DFT results

We ran PBEsol ΔSCF on r2SCAN+rVV10 geometries on a Se atom (in HSe; bonded to H, and to Ge of the surface) of reacted H2Se (split into HSe (on Ge) and H (on Ge)) on bare Ge(100), with buckled dimers (p(2×2)) (coverage 0.78 per nm²) (remark: its lab check passed, but had no case like this; its calibration, in a metal, may not carry over; other products may be lower) and found that its Se 3d5/2 core ionization energy (relative to the vacuum level of the surface with no adsorbate, calibrated using one experimental peak) is 58.80 eV.